Simulation summary

r2SCAN with half a core hole predicts that an O atom (neighbours Ga at 1.85 Å (which has 4 O), Ga at 1.89 Å (4 O), In at 2.15 Å (6 O); 2.51 Å from the defect) at an O vacancy (charge +2; the missing O was bonded to 2 Ga and 1 Zn; nearest metals Zn at 1.6 Å, Ga at 2.3 Å, Ga at 2.3 Å, Ga at 2.6 Å and Ga at 3.2 Å) in a-InGaZnO4 (spectrum broadened by 1 eV, photon energies calibrated using the experimental ZnO peak) (remark: such values missed their lab check; a learned potential made the glass) has an oxygen K-edge XAS onset (0.25 Mb cross-section threshold) of 532.40 eV, a spectral centroid Ec of the oxygen K-edge absorption in the range 528 to 548 eV of 538.86 eV, an O K-edge XANES peak energy (peak 1 of 2) of 534.9 eV and an E_peak (O K-edge XAS, 2nd of 2 peaks) of 539.9 eV. r2SCAN with a full core hole gives an O atom (neighbours Ga at 2.11 Å (which has 5 O), In at 2.11 Å (6 O), In at 2.22 Å (5 O), In at 2.28 Å (7 O)) in amorphous In-Ga oxide (In:Ga = 1:1) (defect-free, quenched sample 4, 1 eV broadening, energy scale calibrated to ZnO's measured peak) (remark: such values missed their lab check; a learned potential made the glass) an oxygen K-edge XAS onset (0.25 Mb cross-section threshold) of 531.75 eV, a spectral centroid Ec of the oxygen K-edge absorption in the range 528 to 548 eV of 538.06 eV, an O K-edge XANES peak energy (peak 1 of 2) of 533.6 eV and an E_peak (O K-edge XAS, 2nd of 2 peaks) of 538.1 eV.